| crystal | space group | case | functional | remark | result | experimental value |
|---|---|---|---|---|---|---|
| Si₂CGe | P3m1 | neutral Ge vacancy (site 1 of 3), relative to the pure elements, supercell of 36 atoms | PET-OMAD-S (machine-learned potential) | doubtful: the cell isn't fully relaxed | formation energy E_f -0.25 eV | - |
| Pb₃SSe₂(010) surface | Immm | film thickness 6.0 Å | r²SCAN | - | computed energy band gap 1.79 eV | - |
| MgCdZnO₃ | P3̄m1 | Ga-on-Cd substitution, doped with 25% gallium | LDA | - | computed occupied-unoccupied gap 0.000 eV | - |
| AlCdZr₂Ni₄In₂ | Amm2 | - | GGA-PBEsol | doubtful: the average over energy may be far from the value at the Fermi level itself, and can even change the other way | density of states within about 0.4 eV of the Fermi energy 0.600 states/eV per atom | - |
| In₃Sb₂As | P3m1 | - | LDA | - | cell volume per atom 31.7 Å³ per atom | - |
| ceria (CeO₂) | Fm3̄m | - | RPBE | - | enthalpy of formation -3.29 eV per atom | formation enthalpy -1000 kJ/mol (298 K) |
| SnGeBr₂I₂ | P2/m | two-dimensional (2D) nanosheet, layer count 3 | HSE06@PBE | - | E_vac − E_VBM 6.35 eV | - |
| GeSi₂N₄ | P2₁/m | neutral Si vacancy (site 2 of 2), relative to the pure elements, supercell of 28 atoms | PET-OMat-S (machine-learned potential) | - | formation energy E_f 11.23 eV | - |
| Ag2ClBr | R-3m | (11-20) surface, 5.9 Å film | GGA-PBEsol | - | E_vac − E_VBM 5.45 eV | - |
| Sn₃Ge₅ | P4̄3m | - | GGA-PBE | - | density of states within about 0.4 eV of the Fermi energy 0.049 states/eV per atom | - |
| Cd₂ZnS₂Se(100) surface | I4̄m2 | film thickness 8.1 Å | GGA-PBEsol | - | average nearest-neighbour interatomic distance 2.407 Å; distance between the top and bottom atomic planes of the slab 6.664 Å; minimum nearest-neighbour distance 2.281 Å | - |
| AlBN₂(010) surface | Cm | film thickness 8.1 Å | GGA-PBEsol | - | computed minimum vertical band gap 2.148 eV | - |
| Ga₅P₂As₂Sb(010) surface | Cm | film thickness 8.0 Å | PBE0@PBE | - | computed energy band gap 2.30 eV | - |
| InGaAl₂O₆ | R3 | neutral In vacancy, relative to the pure elements, supercell of 40 atoms | MACE-MPA-0 (machine-learned potential) | - | formation energy E_f 7.24 eV | - |
| SnSi₅ | P2/m | Bi-on-Sn substitution, 1 of 4 replaced | RPBE | doubtful: it includes the strain energy of another functional's geometry | substitution energy E_sub 0.95 eV | - |
| GaAl₄P₃As₂ | R3m | - | GGA-PBEsol | - | conduction-band effective mass 0.33 m_0 | - |
| η-TiNi3 | P63/mmc | - | r²SCAN | - | density of states within about 0.4 eV of the Fermi energy 0.261 states/eV per atom | - |
| TiNbRu₄Al₂ | P4/mmm | Hg-on-Al substitution (site 2 of 2), 1 of 8 replaced | LDA | - | cell length a 4.291 Å; c-axis lattice parameter 6.062 Å; average bond length at the dopant site (8 nearest neighbors) 2.695 Å; change in average atomic volume 1.448 % | - |
| Au₂InGa₂ | P6₃/mmc | neutral antisite Au on the Ga sublattice, relative to the pure elements, supercell of 30 atoms | r²SCAN | - | formation energy E_f 0.60 eV | - |
| rock-salt barium oxide(110) surface | - | film thickness 11.7 Å | GGA-PBEsol | - | E_vac − E_VBM 2.72 eV | BaO (Fm-3m): ionisation energy 5 eV (photoemission threshold) |
| zinc-blende GaN | F-43m | (110) surface, 4.9 Å film | WC | - | electron affinity 4.19 eV | GaN (P63mc): electron affinity 4.1 eV (n-type) |
| In2AsP | P3m1 | - | r2SCAN+rVV10 | - | cell volume per atom 26.8 Å³ per atom | - |
| 1T''-niobium ditelluride(010) surface | - | film thickness 5.5 Å | GGA-PBEsol | - | surface energy γ 0.71 J/m² | - |
| NbW(110) surface | Cmme | film thickness 9.2 Å | GGA-PBE | - | density of states within about 0.2 eV of the Fermi energy 0.981 states/eV per atom | - |